Computed values

| Compound | Space group | Case | Method | Remark | Result |
|---|---|---|---|---|---|
| intermetallic ErPd₂In | Fm3̄m | (110) facet, 9.4 Å film | PBEsol | - | specific surface energy 1.0 J m-2 |
| Na₂CdSnO₄ (sodium cadmium tin oxide) | P2/m | neutral tin on the cadmium site, 32-atom cell | HSE06 | - | calculated largest gap near E_F 2.220 eV; calculated gap between the highest occupied and lowest unoccupied levels 0.000 eV |
| LaAg₃Sb₂ (lanthanum silver antimonide) | P3̄m1 | (101̄0) facet, 4.0 Å film | HSE06 | - | calculated band-gap energy 0.0 eV |
| Ni8Cu3 | C2/m | (100) surface, 7.5 Å film | EAM (force field) | - | specific surface energy 3.2 J m-2 |
| intermetallic NiAl₂ | Fm3̄m | - | r2SCAN | - | mean atomic volume 15 A^3/atom |
| SrYPt2P2 | P-3m1 | (11-20) surface, 8.2 Å film | r2SCAN | - | vacuum work function 3.9 eV |
| 3R-LaCuO₂ | - | - | PBEsol0 | - | median ħω of optical transitions 9.119 eV |
| intermetallic BaNiSn | P2₁3 | (110) facet, 9.7 Å film | HSE06 | - | density of electronic states g(E) within roughly 0.2 eV on either side of the Fermi level 0.309 states/eV per atom |
| Si₃C | R3 | boron incorporated on the carbon sublattice (site 3 of 3), 1 in 12 | LDA | doubtful | net spin magnetic moment per cell 0.012 μ_B; largest local magnetic moment (spin contribution) 0.001 μ_B |
| Cd5S4Se | I-4 | (100) surface, 9.3 Å film | HISS+SOC | - | calculated band-gap energy 2.3 eV |
| TiVInC (titanium vanadium indium carbide) | P6₃mc | (112̄0) facet, 4.6 Å film | r2SCAN+rVV10 | - | calculated band-gap energy 0.0 eV |
| In₅AlP₆ (indium aluminum phosphide) | C2 | neutral interstitial phosphorus, 36-atom cell | r2SCAN | - | net spin magnetic moment per cell 1 μ_B; largest local magnetic moment (spin contribution) 0.259 μ_B |
| intermetallic RhZn₂Ga | P6₃/mmc | (0001) facet, 4.0 Å film | PBEsol+DMFT | - | maximum long-time d-shell magnetic moment in the paramagnetic phase 0.012 μ_B; maximum instantaneous local moment of a d shell 1.050 μ_B; quasiparticle mass renormalisation 1.034 |
| barium silicide | R3̄m | - | r2SCAN | - | density of electronic states g(E) within roughly 0.4 eV on either side of the Fermi level 0.291 states/eV per atom |
| Ti4InSiC2 | P-6m2 | - | SCAN+rVV10 | - | density of electronic states g(E) within roughly 0.4 eV on either side of the Fermi level 0.369 states/eV per atom |
| Ni₂As (nickel arsenide) | Fm3̄m | (111) facet, 9.3 Å film | BLYP | - | density of electronic states g(E) within roughly 0.2 eV on either side of the Fermi level 0.790 states/eV per atom |
| intermetallic Co₆PtNi₂Al₃ | C2/m | neutral cobalt vacancy defect (next to 4 Al, 4 Co, 3 Ni and 1 Pt), 24-atom cell | PBEsol | - | density of electronic states g(E) within roughly 0.4 eV on either side of the Fermi level 1.089 states/eV per atom; spin polarisation of the electronic states near the Fermi level -52.42 %; net spin magnetic moment per cell 15.38 μ_B; largest local magnetic moment (spin contribution) 1.358 μ_B |
| Pt6Cu5As | Immm | (001) surface, 11.8 Å film | HSE06 | - | density of electronic states g(E) within roughly 0.2 eV on either side of the Fermi level 0.342 states/eV per atom |
| intermetallic LuAgSn | P6₃mc | (101̄0) facet, 8.0 Å film | MACE-MPA-0 (machine-learned potential) | - | specific surface energy 1.0 J m-2 |
| melilite-type Sr₂CoGe₂O₇ | - | neutral oxygen vacancy defect (next to 2 Ge), 48-atom cell, from the pure elements | r2SCAN | - | formation energy E_f 3.7 eV |
| CrAlF₆ (chromium aluminum fluoride) | P3̄1c | neutral fluorine vacancy defect, 48-atom cell | HSE06 | - | calculated gap between the highest occupied and lowest unoccupied levels 2.347 eV; net spin magnetic moment per cell 19 μ_B; largest local magnetic moment (spin contribution) 3.257 μ_B |
| Ti₃Cu₂O (titanium copper oxide) | P4₁32 | - | TM | doubtful: it includes the strain energy of another functional's geometry | formation enthalpy -1.0 eV atom⁻¹ |
| intermetallic LaAl₄ | Immm | hafnium incorporated on the lanthanum sublattice, 1 in 5 | HSE06 | - | density of electronic states g(E) within roughly 0.4 eV on either side of the Fermi level 0.432 states/eV per atom |
| ordered Mg₀.₇₅Cd₀.₂₅S | P4̄3m | mercury incorporated on the cadmium sublattice, 1 in 8 | r2SCAN | - | cell parameter a 5.715 Å; ⟨d_NN⟩ (dopant site, 4-fold coordination) 2.565 Å; per-atom volume change ΔV/V_0 0.072 % |